DFT results

formula & case & method & remark & ⁶⁷Zn quadrupole coupling C_Q (eQV_zz/h) [MHz] \\
\hline
amorphous InGaZnO4 & Zn atom (bonded to 5 O; 3.51 Å from the defect) at interstitial H (charge -1; as H on metal; nearest metals Ga at 1.6 Å, Zn at 1.8 Å, Zn at 2.9 Å, Ga at 3.1 Å and Zn at 3.5 Å) & HSE06 on r²SCAN geometries & such values missed their lab check; a learned potential made the glass; usually not the lowest form at this charge; includes a lasting rearrangement of the glass & -9.5 \\